Q: What does DD-r2SCAN give for Fe_{Si} in 3C-SiC (F-43m) (net spin moment: 3 μB for charge +1, 4 μB for charge 0) (remark: from an extrapolated curve; such barriers missed their lab check, and real ones can be far lower)?
A: The classical activation energy for electron capture at charge +1, from the CC diagram is 2.00 eV and the classical h⁺ capture barrier (CCD curve crossing, q_initial = 0) is 0.21 eV.

Task: estimate the HISS result for the Ca_{Hf}–Va_{O} center in monoclinic HfO2 (3-fold Hf-coordinated O site, mean distance 2.08 Å, total magnetic moment 0 μB for q = 0 and 1 μB for q = -1, metastable configuration for q = -1) (remark: from an extrapolated curve; such barriers missed their lab check, and real ones can be far lower).
Answer: classical activation energy for electron capture at charge 0, from the CC diagram 0.00 eV

Q: What does DFT-r2SCAN give for the Au_{Si}–Cr_{i} center in c-Si (net spin moment: 2 μB for charge +1, 3 μB for charge 0) (remark: may be a broken-symmetry spin state; from an extrapolated curve; such barriers missed their lab check, and real ones can be far lower)?
A: The classical activation energy for electron capture at charge +1, from the CC diagram is 1.28 eV and the classical h⁺ capture barrier (CCD curve crossing, q_initial = 0) is 0.02 eV.

Task: estimate the HISS result for the Va_{O}–Va_{O} center in ordered Hf0.5Zr0.5O2 (Pc) (two O sites: 2 Hf + 1 Zr at d̄ = 2.11 Å, and 2 Hf + 2 Zr at d̄ = 2.19 Å, M = 1 μB (q = -1), 0 μB (q = -2), metastable at q = -1) (remark: one charge is never the lowest (negative U); such barriers missed their lab check, and real ones can be far lower).
Answer: classical activation energy for electron capture at charge -1, from the CC diagram 0.00 eV and Marcus electron-capture barrier, q = -1 0.00 eV

Task: estimate the DD-r2SCAN result for N_{i} in bixbyite In2O3 (Ia-3) (net spin moment: 0 μB for charge +3, 1 μB for charge +2) (remark: the host also self-traps holes; such barriers missed their lab check, and real ones can be far lower).
Answer: classical h⁺ capture barrier (CCD curve crossing, q_initial = +2) 0.01 eV and hole capture barrier from Marcus theory (initial charge state +2) 0.01 eV

Q: What does DFT-r2SCAN give for Os on Sn's site in rutile SnO2 (P42/mnm) (net spin 3 μB at charge +1 and 2 μB at charge 0) (remark: such barriers missed their lab check, and real ones can be far lower)?
A: The classical activation energy for electron capture at charge +1, from the CC diagram is 0.04 eV, the Marcus electron-capture barrier, q = +1 is 0.04 eV, the classical h⁺ capture barrier (CCD curve crossing, q_initial = 0) is 0.27 eV and the hole capture barrier from Marcus theory (initial charge state 0) is 0.27 eV.

Q: What does HISS give for Fe on Ti's site in rutile TiO2 (P42/mnm) (net spin 3 μB at charge +1 and 4 μB at charge 0) (remark: one charge is never the lowest (negative U); the spin is unsure; depends on the cell's size; the host also self-traps holes; such barriers missed their lab check, and real ones can be far lower)?
A: The classical h⁺ capture barrier (CCD curve crossing, q_initial = 0) is 0.11 eV.

Task: estimate the DFT-HSE06 result for Al on Si's site next to C on Si's site in α-quartz SiO2 (P3221) (net spin 1 μB at charge 0 and 0 μB at charge -1) (remark: the carrier changes its orbital on the way; one vibration describes it poorly; from an extrapolated curve; such barriers missed their lab check, and real ones can be far lower).
Answer: classical h⁺ capture barrier (CCD curve crossing, q_initial = -1) 0.04 eV

Task: estimate the DD-r2SCAN result for the Sn_{Ga}–Va_{In} center in InGaZnO4 (P2/m) (cation-ordered structure, In site coordinated by 6 O, average distance 2.19 Å, total magnetic moment 2 μB for q = +2 and 1 μB for q = +1) (remark: the same atoms are lower as another defect; from an extrapolated curve; such barriers missed their lab check, and real ones can be far lower).
Answer: classical activation energy for electron capture at charge +2, from the CC diagram 0.44 eV and classical h⁺ capture barrier (CCD curve crossing, q_initial = +1) 0.00 eV

Task: estimate the HISS result for Zn_{Ge} in rutile GeO2 (net spin moment: 1 μB for charge -1, 0 μB for charge -2) (remark: such barriers missed their lab check, and real ones can be far lower).
Answer: classical activation energy for electron capture at charge -1, from the CC diagram 2.20 eV, classical h⁺ capture barrier (CCD curve crossing, q_initial = -2) 0.10 eV and hole capture barrier from Marcus theory (initial charge state -2) 0.07 eV

Task: estimate the DD-r2SCAN result for Au_{Al} in alpha-Al2O3 (net spin moment: 1 μB for charge -1, 0 μB for charge -2) (remark: such barriers missed their lab check, and real ones can be far lower).
Answer: classical activation energy for electron capture at charge -1, from the CC diagram 1.76 eV, Marcus electron-capture barrier, q = -1 1.55 eV and hole capture barrier from Marcus theory (initial charge state -2) 1.69 eV

Task: estimate the DFT-HSE06 result for the B_{Si}–Si_{N} center in β-Si3N4 (P6_3/m) (3-fold Si-coordinated N site, mean distance 1.74 Å, total magnetic moment 1 μB for q = -1 and 0 μB for q = -2, metastable configuration for q = -1) (remark: one charge is never the lowest (negative U); the same atoms are lower as another defect; such barriers missed their lab check, and real ones can be far lower).
Answer: classical activation energy for electron capture at charge -1, from the CC diagram 0.58 eV, Marcus electron-capture barrier, q = -1 0.43 eV and hole capture barrier from Marcus theory (initial charge state -2) 1.71 eV